Computed values

Sn₂Ti₃Zr₃Si (P-62m) was studied in DFT (PBEsol) (remark: doubtful), where its phonon-limited resistivity at 300 K equals 48.4 μΩ cm. Ti₄S₂Se₅Te (P3m1) was studied in r²SCAN+rVV10 (remark: without LO-TO splitting), where its highest zone-center phonon frequency equals 352 cm-1. AlIn₃P₃Sb (Cm) (lattice fixed to that of Ga₃AlP₃Sb) was studied in r2SCAN meta-GGA, where its lowest optical phonon at the zone centre (negative if imaginary) equals -28.41 cm⁻¹. Pt₃CoSi₈ (Pm-3m) was studied in r2SCAN meta-GGA, where its density equals 8.011 g/cm³, its mean distance to the nearest neighbour equals 2.371 Å, its lattice constant a equals 5.647 Å, its mean distance from Co to its 8 nearest neighbours equals 2.334 Å and its mean distance from Pt to its 8 nearest neighbours equals 2.485 Å.